r²SCAN run on wurtzite BeO with Zn on 25% of the cation sites, stress-free, one quasi-random Be36Zn12O48 cell (remark: not checked against measurements) finished: thickness-extensional coupling factor squared, k_t² = 1.0 %
LDA run on Cd-substituted wurtzite ZnO (8.33% cation-site substitution), (0001)-oriented film at -1% biaxial strain, single Zn44Cd4O48 special quasirandom structure (remark: not checked against measurements) finished: thickness-extensional coupling factor squared, k_t² = 6.3 %